Computed values

rutile MgF2 in P4_2/mnm, no. 136, As at the F position by r2SCAN (remark: this charge state isn't settled) => distance from the As atom to its nearest neighbour, F (charge +1) 1.96 Å, displacement of the As atom from the lattice site (charge +1) 0.80 Å, distance from the As atom to its nearest neighbour, Mg (charge -1) 2.37 Å, displacement of the As atom from the lattice site (charge -1) 0.98 Å, distance from the As atom to its nearest neighbour, Mg (charge -2) 2.35 Å, displacement of the As atom from the lattice site (charge -2) 1.15 Å